First-principles data

1. bare TiN(100), reaction Mo(CO)6 → Mo(CO)5* + CO* at a full inhibitor layer of iodoethane (bound by EtI → C2H5* + I*; 1.7 per nm²), less one molecule per cell,, 1.78 nm² cell, gas at 10 Pa: transition-state theory on optB88-vdW//r2SCAN+rVV10 (remark: not checked against measurements; from a constrained structure, not a true saddle; its electronic state is in doubt; the product can fall back, so it assumes a further step that takes 1 s; with estimated vibrations) log10 of the net rate per site in s⁻¹, ignoring competing reactions (150 °C) -3.2, log10 of the net rate per site in s⁻¹, ignoring competing reactions (250 °C) -5.2, log10 of the net rate per site in s⁻¹, ignoring competing reactions (350 °C) -6.9
2. bare Ru(0001) surface, reaction CH3S* + H2O → MeSH + OH* at a full inhibitor layer of methanethiol (bound by MeSH → CH3S* + ½ H2; 6.3 per nm²), cell footprint 1.57 nm², gas pressure set to 10 Pa: transition-state theory on rev-vdW-DF2//r2SCAN+rVV10 (remark: r2SCAN+rVV10 missed its lab check on layers' densities and losses; a higher saddle may lie on the way) Arrhenius activation energy of the reaction from the adsorbed state (250 °C) 1.03 eV, log10 of the rate constant of the reaction from the adsorbed state in s⁻¹ (250 °C) 1.8, log10 of the reverse rate constant in s⁻¹ (250 °C) 12.7, log10 of the reaction probability per collision (250 °C) -14.3
3. amorphous SiO2 with 4.1 OH per nm², dicarbonyl(cyclopentadienyl)(ethyl)ruthenium adsorbed on a full inhibitor layer of bis(dimethylamino)dimethylsilane (bound by SiMe2(NMe2)2 + H* → SiC4H12N* + C2H7N; 2.1 per nm²), less one molecule per cell,, 1.45 nm² cell: HSE06-D3(BJ)//r2SCAN+rVV10 (remark: not checked against measurements; one patch of a glass that a learned potential made; the reference layer relaxed to a lower form; the slab has a lower form) molecular adsorption energy (negative if bound) -0.83 eV
4. amorphous HfO2 surface bearing 6.7 OH groups per nm², reaction [C8H17S]* + HfCp(NMe2)3 → NMe2* + [C8H17S]Hf(C5H5)(NMe2)2 (HfCp(NMe2)3 = (cyclopentadienyl)tris(dimethylamido)hafnium) at a full inhibitor layer of 1-octanethiol (bound by OctSH + OH* → C8H17S* + H2O; 4.2 per nm²), less one molecule per cell,, simulation cell cross-section 1.19 nm²: optB88-vdW//r2SCAN+rVV10 (remark: not checked against measurements; one patch of a glass that a learned potential made) reaction energy (from the separated reactants to the adsorbed products) -0.77 eV
5. amorphous MoO3 with 4.1 OH per nm² (a model of molybdenum's native oxide), carrying the product of O-H* + MoO2Br2 → O-MoO2Br* + HBr, reaction MoO2Br* + H2 → MoHO2* + HBr, 1.46 nm² cell, gas at 10 Pa: transition-state theory on r2SCAN+rVV10 (remark: not checked against measurements; one patch of a glass that a learned potential made; the precursor's own reaction is doubtful) log10 of the net rate per site in s⁻¹, ignoring competing reactions (150 °C) -12.1, log10 of the net rate per site in s⁻¹, ignoring competing reactions (250 °C) -9.3, log10 of the net rate per site in s⁻¹, ignoring competing reactions (350 °C) -7.4, log10 of the net rate per site in s⁻¹, ignoring competing reactions (450 °C) -6.1
6. bare W(110), reaction Y(MeCp)3 → C18H20Y* + H* (by C-H scission; Y(MeCp)3 = tris(methylcyclopentadienyl)yttrium), 1.13 nm² cell, gas at 10 Pa: transition-state theory on r2SCAN+rVV10 (remark: this method missed its lab check on sticking probabilities; crowded by its periodic images; the adsorbed molecule has a nearly broken bond) log10 of the net rate per site in s⁻¹, ignoring competing reactions (150 °C) 4.2, log10 of the net rate per site in s⁻¹, ignoring competing reactions (250 °C) 4.1, log10 of the net rate per site in s⁻¹, ignoring competing reactions (350 °C) 4.1, log10 of the net rate per site in s⁻¹, ignoring competing reactions (450 °C) 4.0
7. bare cubic TaN(100), distorted, reaction MoCl5 → MoCl4* + Cl* at a full inhibitor layer of 3-hexyne (bound by hexyne → C6H9* + ½ H2; 3.2 per nm²), 1.54 nm² cell: optB88-vdW//r2SCAN+rVV10 (remark: not checked against measurements; from a constrained structure, not a true saddle; its electronic state is in doubt; the adsorbed precursor is ionized, so this holds only at about one per cell; the ideal slab's distortion is peculiar to this cell; the inhibitors move aside, over an unknown barrier; the top may be a constrained point on the way into the layer) activation barrier (from the adsorbed state) 1.90 eV
8. bare Rh(111) surface, reaction HfCl4 → HfCl4* (between the inhibitors) at a full inhibitor layer of (dimethylamino)trimethylsilane (bound by SiMe3(NMe2) → SiC5H14N* + ½ H2; 2.0 per nm²), cell footprint 0.99 nm², gas pressure set to 10 Pa: transition-state theory on r2SCAN+rVV10 (remark: not checked against measurements; from a constrained structure, not a true saddle; r2SCAN+rVV10's magnetism here may be an artefact; the inhibitors move aside, over an unknown barrier; the top may be a constrained point on the way into the layer; with estimated vibrations) log10 of the net rate per site in s⁻¹, ignoring competing reactions (150 °C) 1.2, log10 of the net rate per site in s⁻¹, ignoring competing reactions (250 °C) 1.0, log10 of the net rate per site in s⁻¹, ignoring competing reactions (350 °C) 0.7
9. Mo(110), with half a layer of O in threefold hollows (2×1), reaction C4H9S* → C4H9* + S* at a full inhibitor layer of butanethiol (bound by BuSH → C4H9S* + ½ H2; 5.0 per nm²), 1.82 nm² cell: r2SCAN+rVV10 S-C distance at the transition state (a bond that the reaction breaks) 2.51 Å, lower bound on the transition state's imaginary frequency 163 cm-1
10. hydroxylated monoclinic ZrO2(-111), with 4.5 bridging OH per nm², reaction Ru(cymene)(chd) → Ru(cymene)* + chd (Ru(cymene)(chd) = (1,3-cyclohexadiene)(p-cymene)ruthenium), 1.33 nm² cell: rev-vdW-DF2//r2SCAN+rVV10 (remark: not checked against measurements; other bonds change too) reaction energy (from the separated reactants to the adsorbed products) 0.52 eV, reaction energy (from the separated reactants to the separated products) 1.07 eV, desorption energy of the gaseous product 0.56 eV
11. Ge(100)-(2×1) with two H per dimer, one on each dimer atom, reaction Si2H6 → SiH3* + SiH3*, simulation cell cross-section 1.28 nm²: HSE06-D3(BJ)//r2SCAN+rVV10 (remark: not checked against measurements) reaction energy (from the separated reactants to the adsorbed products, with the surface annealed) 0.81 eV
12. amorphous Si3N4, surface groups: 4.3 NH2/nm² + 4.3 NH/nm², H2O adsorbed on a full inhibitor layer of butanoic acid (bound by nPrCOOH + NH2* → C4H7O2* + NH3; 4.3 per nm²), simulation cell cross-section 1.16 nm²: rev-vdW-DF2//r2SCAN+rVV10 (remark: r2SCAN+rVV10 missed its lab check on layers' densities and losses; one patch of a glass that a learned potential made; the slab has a lower form) molecular adsorption energy (negative if bound) -0.61 eV